DFT results

Task: estimate the DFT-LDA result for rutile TiO2 with 2 Sc for Ti and 1 Mo for Ti in 8 formula units (lowest arrangement found, stress-free, space group Imm2, the ideal rutile cell's axes a ≤ b, single domain at 0 K and fixed strain) (remark: the same calculation in r2SCAN+rVV10 missed its lab check; the cell is polar, so this may be a frozen ferroelectric's response; undoped rutile TiO2 comes out much too soft).
Answer: b-axis relative permittivity between −1 and +1 MV/cm 51.7, b-axis induced polarization at E = 1 MV/cm (stiffer bias polarity) 4.48 μC/cm2, stored energy density at 1 MV/cm along the b axis for the stiffer field polarity 2.21 J/cm³, electric-field-induced polarisation under 1 MV/cm in the more polarisable sense of the b axis 4.50 μC/cm2 and b-axis energy storage density (ESD) at 1 MV/cm in the softer sense 2.22 J/cm³

Q: What does DFT (PBEsol) give for the perovskite modification of KTaO3 ((001) film at +2% biaxial strain, space group Amm2, pseudocubic axes a ≤ b, single domain at 0 K and fixed strain) (remark: the same calculation in r2SCAN+rVV10 missed its lab check; the cell is polar, so this may be a frozen ferroelectric's response; the soft mode is very sensitive to the pseudopotentials)?
A: The cross-plane relative permittivity εr from the D–E chord between ±1 MV/cm is 52.3, the induced OOP polarization at a bias field of 1 MV/cm is 4.54 μC/cm2 and the out-of-plane Wst at 1 MV/cm is 2.28 J/cm³.

Q: What does DFT-LDA give for rutile TiO2 with 1 Ti replaced by La and 1 O by F in a supercell of 16 formula units (lowest-energy ordering found, stress-free Cm structure, ideal rutile setting with a ≤ b, clamped single-domain response at 0 K) (remark: the same calculation in r2SCAN+rVV10 missed its lab check; the rutile cell is partly reconstructed; the rutile cell can't hold a distortion that may lower it; the cell is polar, so this may be a frozen ferroelectric's response; undoped rutile TiO2 comes out much too soft)?
A: The b-axis relative permittivity between −1 and +1 MV/cm is 100, the b-axis induced polarization at E = 1 MV/cm (stiffer bias polarity) is 8.71 μC/cm2, the stored energy density at 1 MV/cm along the b axis for the stiffer field polarity is 4.10 J/cm³, the electric-field-induced polarisation under 1 MV/cm in the more polarisable sense of the b axis is 8.85 μC/cm2 and the b-axis energy storage density (ESD) at 1 MV/cm in the softer sense is 4.20 J/cm³.

Q: What does DFT-LDA give for oxygen-deficient Al-doped rutile TiO2 (2 Ti-site Al and 1 O vacancy in 8 f.u.) (lowest-energy configuration found, (110) film coherently strained to RuO2, space group Cm, ideal rutile axes with a ≤ b, single domain at 0 K and constant strain) (remark: the same calculation in r2SCAN+rVV10 missed its lab check; the cell is polar, so this may be a frozen ferroelectric's response; undoped rutile TiO2 comes out much too soft)?
A: The cross-plane relative permittivity εr from the D–E chord between ±1 MV/cm is 33.3, the through-thickness polarization induced by a 1 MV/cm field (polarity with the weaker response) is 2.72 μC/cm2 and the volumetric energy storage density (ESD) at 1 MV/cm across the film thickness in the stiffer bias polarity is 1.34 J/cm³.

Task: estimate the r2SCAN+rVV10 with PBEsol's Born charges and ε∞ result for anatase TiO2 with 1 Zr for Ti in 8 formula units ((101) film at +2% biaxial strain, space group P1, the ideal anatase cell's axes, single domain at 0 K and fixed strain) (remark: this method missed its lab check; the cell is polar, so this may be a frozen ferroelectric's response).
Answer: cross-plane relative permittivity εr from the D–E chord between ±1 MV/cm 53.4, through-thickness polarization induced by a 1 MV/cm field (polarity with the weaker response) 4.52 μC/cm2 and volumetric energy storage density (ESD) at 1 MV/cm across the film thickness in the stiffer bias polarity 2.22 J/cm³

Q: What does DFT-LDA give for a perovskite-type SrTiO3/CaTiO3 superlattice with (001) interfaces (1 and 1 cation planes in turn, stress-free, space group Pmc21, pseudocubic axes a ≤ b, single domain at 0 K and fixed strain) (remark: the same calculation in r2SCAN+rVV10 missed its lab check; the cell is polar, so this may be a frozen ferroelectric's response; omits the quantum motion that keeps real SrTiO3 non-polar)?
A: The mean out-of-plane relative permittivity over a field sweep of ±1 MV cm⁻¹ is 158, the induced dipole moment per unit volume perpendicular to the layers at 1 MV/cm is 13.93 μC/cm2 and the stored energy density ∫E dP from 0 to 1 MV/cm normal to the layers is 5.97 J/cm³.

Task: estimate the DFT (PBEsol) result for Ca-substituted perovskite SrTiO3 (4 Ca on Sr sites per 8 formula units) (one quasi-random cell, (001) film clamped to the lattice of SrVO3, space group Pm, pseudocubic axes a ≤ b, single domain at 0 K and fixed strain) (remark: the same calculation in r2SCAN+rVV10 missed its lab check; the perovskite cell's tilts and polarity may come from its cation order; for one orientation of the dopants; the cell is polar, so this may be a frozen ferroelectric's response; omits the quantum motion that keeps real SrTiO3 non-polar).
Answer: cross-plane relative permittivity εr from the D–E chord between ±1 MV/cm 52.8, through-thickness polarization induced by a 1 MV/cm field (polarity with the weaker response) 3.94 μC/cm2 and volumetric energy storage density (ESD) at 1 MV/cm across the film thickness in the stiffer bias polarity 1.88 J/cm³

Task: estimate the DFT (PBEsol) result for a rutile TiO2 supercell (8 formula units) with 3 Zr substituting for Ti (single SQS, relaxed to zero stress, space group Cm, ideal rutile axes a ≤ b, single domain, 0 K, constant strain) (remark: the same calculation in r2SCAN+rVV10 missed its lab check; the cell is polar, so this may be a frozen ferroelectric's response; undoped rutile TiO2 comes out much too soft).
Answer: c-axis relative permittivity between −1 and +1 MV/cm 99.1, induced polarization ΔPc (E ∥ c, 1 MV/cm) 8.69 μC/cm2 and stored energy density U under an electric field of 1 MV/cm along c 4.33 J/cm³

Task: estimate the DFT (PBEsol) result for Hf-substituted perovskite SrTiO3 (1 Hf on Ti sites per 4 formula units) (film: (001), lattice clamped to: LaNiO3, space group: P4, axes: pseudocubic a ≤ b, single domain, 0 K, fixed strain) (remark: the same calculation in r2SCAN+rVV10 missed its lab check; for one orientation of the dopants; the cell is polar, so this may be a frozen ferroelectric's response; omits the quantum motion that keeps real SrTiO3 non-polar).
Answer: cross-plane relative permittivity εr from the D–E chord between ±1 MV/cm 42.0, through-thickness polarization induced by a 1 MV/cm field (polarity with the weaker response) 3.43 μC/cm2 and volumetric energy storage density (ESD) at 1 MV/cm across the film thickness in the stiffer bias polarity 1.67 J/cm³

Q: What does DFT-LDA give for perovskite-phase CaTiO3 with Y occupying 4 of the Ca sites and Al occupying 4 of the Ti sites in 8 formula units (single SQS realization, relaxed to zero stress then held at constant strain, P1 symmetry, a ≤ b ≤ c in the pseudocubic frame, monodomain state at 0 K) (remark: the same calculation in r2SCAN+rVV10 missed its lab check; the perovskite cell's tilts and polarity may come from its cation order; the cell is polar, so this may be a frozen ferroelectric's response; r2SCAN+rVV10 overestimates undoped CaTiO3's permittivity)?
A: The relative permittivity εr in the a direction from the D–E chord between ±1 MV/cm is 32.6, the induced polarization along the a axis at 1 MV/cm for the stiffer field polarity is 2.79 μC/cm2, the energy-storage density W at E = 1 MV/cm (E ∥ a, stiffer sense) is 1.38 J/cm³, the induced dipole moment per unit volume along a at 1 MV/cm (softer bias polarity) is 2.82 μC/cm2 and the stored energy density at 1 MV/cm along a (softer field polarity) is 1.40 J/cm³.

Task: estimate the r2SCAN+rVV10 with PBEsol's Born charges and ε∞ result for rutile TiO2 with 1 Al for Ti and 1 F for O in 8 formula units (lowest arrangement found, (110) film at 0% biaxial strain, space group Cm, the ideal rutile cell's axes a ≤ b, single domain at 0 K and fixed strain) (remark: this method missed its lab check; the field probably drives it into or near another form; the cell is polar, so this may be a frozen ferroelectric's response; undoped rutile TiO2 comes out much too soft).
Answer: cross-plane relative permittivity εr from the D–E chord between ±1 MV/cm 130, through-thickness polarization induced by a 1 MV/cm field (polarity with the weaker response) 6.25 μC/cm2 and volumetric energy storage density (ESD) at 1 MV/cm across the film thickness in the stiffer bias polarity 2.97 J/cm³

Task: estimate the DFT-LDA result for a rutile TiO2 supercell (8 formula units) with 6 Hf substituting for Ti (single SQS, relaxed to zero stress, space group Cm, ideal rutile axes a ≤ b, single domain, 0 K, constant strain) (remark: the same calculation in r2SCAN+rVV10 missed its lab check; the cell is polar, so this may be a frozen ferroelectric's response; undoped rutile TiO2 comes out much too soft).
Answer: c-axis relative permittivity between −1 and +1 MV/cm 37.5, electric polarisation induced by a 1 MV/cm field in the less polarisable sense of the c axis 3.23 μC/cm2, stored energy per unit volume at 1 MV/cm applied along c in the stiffer sense 1.61 J/cm³, dielectric polarization induced by a c-axis bias of 1 MV/cm of the softer polarity 3.24 μC/cm2 and Wst at 1 MV/cm (field along the softer of ±c) 1.62 J/cm³

Task: estimate the DFT-LDA result for a rutile TiO2 supercell (8 formula units) with 1 Si substituting for Ti (coherent (110) film at 0% biaxial strain, one C2/m domain, ideal rutile axes chosen so that a ≤ b, 0 K, strain held constant) (remark: the same calculation in r2SCAN+rVV10 missed its lab check; for one orientation of the dopants; undoped rutile TiO2 comes out much too soft).
Answer: cross-plane relative permittivity εr from the D–E chord between ±1 MV/cm 81.3, induced OOP polarization at a bias field of 1 MV/cm 7.11 μC/cm2 and out-of-plane Wst at 1 MV/cm 3.63 J/cm³

Q: What does DFT-LDA give for rutile-phase TiO2 ((101) film strained 50% of the way to the lattice of WO2, space group P1, the ideal rutile cell's axes, single domain at 0 K and fixed strain) (remark: the same calculation in r2SCAN+rVV10 missed its lab check; undoped rutile TiO2 comes out much too soft)?
A: The cross-plane relative permittivity εr from the D–E chord between ±1 MV/cm is 337, the through-thickness polarization induced by a 1 MV/cm field (polarity with the weaker response) is 29.33 μC/cm2 and the volumetric energy storage density (ESD) at 1 MV/cm across the film thickness in the stiffer bias polarity is 11.84 J/cm³.

Q: What does r2SCAN+rVV10 with PBEsol's Born charges and ε∞ give for oxygen-deficient Mg-doped rutile TiO2 (1 Ti-site Mg and 1 O vacancy in 8 f.u.) (fully strained single-domain (101) epilayer on RuO2, lowest-energy configuration sampled, SG P1, axes as in ideal rutile, at 0 K and constant strain) (remark: this method missed its lab check; for one orientation of the dopants; undoped rutile TiO2 comes out much too soft)?
A: The cross-plane relative permittivity εr from the D–E chord between ±1 MV/cm is 76.2, the through-thickness polarization induced by a 1 MV/cm field (polarity with the weaker response) is 6.62 μC/cm2 and the volumetric energy storage density (ESD) at 1 MV/cm across the film thickness in the stiffer bias polarity is 3.27 J/cm³.

Task: estimate the DFT (PBEsol) result for the perovskite modification of CaHfO3 ((001) film coherently strained by -1% in plane, P21/m, pseudocubic frame with a ≤ b, monodomain at 0 K and fixed strain) (remark: not checked against measurements).
Answer: cross-plane relative permittivity εr from the D–E chord between ±1 MV/cm 27.4, induced OOP polarization at a bias field of 1 MV/cm 2.33 μC/cm2 and out-of-plane Wst at 1 MV/cm 1.16 J/cm³

Q: What does DFT (PBEsol) give for rutile TiO2 with 4 Al_Ti and 2 V_O per 12-f.u. cell (one quasi-random cell, stress-free, space group Pm, the ideal rutile cell's axes a ≤ b, single domain at 0 K and fixed strain) (remark: the same calculation in r2SCAN+rVV10 missed its lab check; undoped rutile TiO2 comes out much too soft)?
A: The b-axis relative permittivity between −1 and +1 MV/cm is 43.0, the b-axis induced polarization at E = 1 MV/cm (stiffer bias polarity) is 3.65 μC/cm2, the stored energy density at 1 MV/cm along the b axis for the stiffer field polarity is 1.77 J/cm³, the electric-field-induced polarisation under 1 MV/cm in the more polarisable sense of the b axis is 3.78 μC/cm2 and the b-axis energy storage density (ESD) at 1 MV/cm in the softer sense is 1.85 J/cm³.

Q: What does DFT (PBEsol) give for NaCl-type MgO with 2 Be substituted for Mg per 16 formula units (one quasi-random cell, (001) film at +1% biaxial strain, space group P1, pseudocubic axes a ≤ b, single domain at 0 K and fixed strain) (remark: not checked against measurements; r2SCAN+rVV10 misses the rise in permittivity seen in real (Be,Mg)O films)?
A: The cross-plane relative permittivity εr from the D–E chord between ±1 MV/cm is 9.38, the induced OOP polarization at a bias field of 1 MV/cm is 0.74 μC/cm2 and the out-of-plane Wst at 1 MV/cm is 0.37 J/cm³.

Task: estimate the DFT-LDA result for anatase TiO2:Lu (2 Lu replacing Ti, 1 O vacancy, 12-formula-unit cell) (lowest-energy arrangement identified, zero stress, space group P1, ideal anatase setting with a ≤ b, monodomain, clamped (constant-strain) response at 0 K) (remark: the same calculation in r2SCAN+rVV10 missed its lab check).
Answer: relative permittivity εr in the a direction from the D–E chord between ±1 MV/cm 42.3, induced polarization along the a axis at 1 MV/cm for the stiffer field polarity 3.50 μC/cm2, energy-storage density W at E = 1 MV/cm (E ∥ a, stiffer sense) 1.72 J/cm³, induced dipole moment per unit volume along a at 1 MV/cm (softer bias polarity) 3.82 μC/cm2 and stored energy density at 1 MV/cm along a (softer field polarity) 1.92 J/cm³

Task: estimate the r2SCAN+rVV10 with PBEsol's Born charges and ε∞ result for perovskite SrTiO3 with 1 In for Ti and 1 F for O in 4 formula units (lowest arrangement found, stress-free, space group P1, pseudocubic axes a ≤ b ≤ c, single domain at 0 K and fixed strain) (remark: this method missed its lab check; the cell is polar, so this may be a frozen ferroelectric's response; omits the quantum motion that keeps real SrTiO3 non-polar).
Answer: relative permittivity εr in the a direction from the D–E chord between ±1 MV/cm 86.8, induced polarization along the a axis at 1 MV/cm for the stiffer field polarity 7.52 μC/cm2, energy-storage density W at E = 1 MV/cm (E ∥ a, stiffer sense) 3.41 J/cm³, induced dipole moment per unit volume along a at 1 MV/cm (softer bias polarity) 7.68 μC/cm2 and stored energy density at 1 MV/cm along a (softer field polarity) 3.45 J/cm³

Task: estimate the r2SCAN+rVV10 with PBEsol's Born charges and ε∞ result for Hf-substituted perovskite CaTiO3 (2 Hf on Ti sites per 8 formula units) (single SQS realization, relaxed to zero stress then held at constant strain, P21 symmetry, a ≤ b ≤ c in the pseudocubic frame, monodomain state at 0 K) (remark: this method missed its lab check; r2SCAN+rVV10 overestimates undoped CaTiO3's permittivity).
Answer: relative permittivity εr in the a direction from the D–E chord between ±1 MV/cm 124, electric-field-induced polarisation in the a direction at 1 MV/cm 10.85 μC/cm2 and energy storage density at 1 MV/cm along the a axis 3.52 J/cm³

Q: What does DFT (PBEsol) give for perovskite-phase SrTiO3 with La occupying 1 of the Sr sites and Al occupying 1 of the Ti sites in 4 formula units (lowest arrangement found, (111) film at +2% biaxial strain, space group P1, pseudocubic axes a ≤ b ≤ c, single domain at 0 K and fixed strain) (remark: the same calculation in r2SCAN+rVV10 missed its lab check; functionals disagree on how polar it is; for one orientation of the dopants; seems to include a switch that may be irreversible; the cell is polar, so this may be a frozen ferroelectric's response; omits the quantum motion that keeps real SrTiO3 non-polar)?
A: The cross-plane relative permittivity εr from the D–E chord between ±1 MV/cm is 150, the through-thickness polarization induced by a 1 MV/cm field (polarity with the weaker response) is 9.48 μC/cm2 and the volumetric energy storage density (ESD) at 1 MV/cm across the film thickness in the stiffer bias polarity is 4.74 J/cm³.

Q: What does DFT (PBEsol) give for perovskite SrTiO3 with 1 Ga for Ti and 1 Nb for Ti in 4 formula units (lowest arrangement found, stress-free, space group P4, pseudocubic axes a ≤ b ≤ c, single domain at 0 K and fixed strain) (remark: the same calculation in r2SCAN+rVV10 missed its lab check; functionals disagree on whether it's polar; the cell is polar, so this may be a frozen ferroelectric's response; omits the quantum motion that keeps real SrTiO3 non-polar)?
A: The b-axis relative permittivity between −1 and +1 MV/cm is 127, the b-axis polarization induced by an electric field of 1 MV/cm is 11.12 μC/cm2 and the stored energy density at 1 MV/cm along the b axis is 4.02 J/cm³.

Task: estimate the DFT-LDA result for layered perovskite Sr3Ti2O7 (Ruddlesden-Popper type) with Sn occupying 2 of the Ti sites in every 2 formula units (lowest arrangement found, stress-free, space group P21/m, the ideal Ruddlesden-Popper cell's axes a ≤ b, single domain at 0 K and fixed strain) (remark: the same calculation in r2SCAN+rVV10 missed its lab check).
Answer: b-axis relative permittivity between −1 and +1 MV/cm 29.0, b-axis polarization induced by an electric field of 1 MV/cm 2.48 μC/cm2 and stored energy density at 1 MV/cm along the b axis 1.24 J/cm³